Computed values

Q: What does HSE06 at r²SCAN's lattice give for a complex of a native C interstitial and a substitutional Al dopant in cubic diamond (C) (charge -2, Cs symmetry, local vibrational mode: the 3rd highest of 5 found about its light atoms, mostly of atoms other than the defect's C) (remark: the defect has a further local mode, which wasn't calculated)?
A: The harmonic frequency is 1517 1/cm.

Task: estimate the PBEsol result for Ta on W's site next to interstitial H in 2H-WS2 (P63/mmc) (2H polytype, at the measured lattice, charge 0, C2v symmetry, local vibrational mode: the highest of 4).
Answer: harmonic frequency 1617 1/cm

Task: estimate the rev-vdW-DF2 result for the band of the skeletal bend at Ru bonded to six C and N (mixed with the skeletal bend at C bonded to O and Ru; skeletal bend at CH bonded to two C and Ru; one mode per cell) at the reacting site after the step Ru(chd)(CO)3 → Ru(chd)(CO)2* + CO (chd = 1,3-cyclohexadiene) on β-Si3N4(0001) with 6.0 NH2 and 6.0 NH per nm² (1.5 nm² cell) (remark: such values missed their lab check in r2SCAN+rVV10; the product may have lower forms; less sure, as it couples to atoms that were held).
Answer: harmonic vibrational frequency 610 1/cm

Q: What does HSE06 give for a complex of a substitutional Sn dopant and a substitutional C dopant in Ge (at the measured lattice, charge 0, C3v symmetry, local vibrational mode: the highest of 2, 2-fold degenerate)?
A: The harmonic frequency calculated in the 64-atom host supercell with one k-point is 558 1/cm.

Task: estimate the r²SCAN+rVV10 result for the band of the Si-O stretch of OH bonded to Si (mixed with the motion of the slab's own bonds; bend of OH bonded to Si; 5 modes per cell) at the reacting site before the step O-H* + HfCl4 → O-HfCl3* + HCl on amorphous SiO2 with 4.1 OH/nm² (1.5 nm² cell) (remark: such values missed their lab check in r2SCAN+rVV10; one small patch, and a learned potential made the glass).
Answer: intensity-weighted mean harmonic frequency 964 1/cm and harmonic wavenumber ν̃ of the deuterated analogue (D instead of H) 932 1/cm

Task: estimate the r2SCAN result for Si on Ge's site next to Si on Ge's site in alpha-quartz GeO2 (P3121) (charge 0, C1 symmetry, local vibrational mode: the 16th highest of 16, in a phonon gap) (remark: its lab check passed, but had no case like this).
Answer: harmonic frequency 367 1/cm and mode wavenumber in the harmonic approximation when both Si atoms in the defect are ³⁰Si rather than ²⁸Si 365 1/cm

Task: estimate the rev-vdW-DF2 result for the band of the wag of CH2 bonded to C and three Mo (one mode per cell) at the reacting site after the step ZnEt2 → ZnEt* + Et* on bare (110)-oriented Mo (1.1 nm² cell) (remark: such values missed their lab check in r2SCAN+rVV10; the product may have lower forms).
Answer: harmonic vibrational frequency 1160 1/cm

Task: estimate the rev-vdW-DF2 result for the band of the Hf-Cl stretch of Cl bonded to Hf (mixed with the La-O stretch of O bonded to Hf and two La; one mode per cell) at the reacting site after the step HfCl4 → HfCl3* + Cl* on bare hexagonal-structure La2O3(0001) slab (1.2 nm² cell) (remark: such values missed their lab check in r2SCAN+rVV10; other bonds also changed, which the equation doesn't show; the product may have lower forms).
Answer: harmonic vibrational frequency 358 1/cm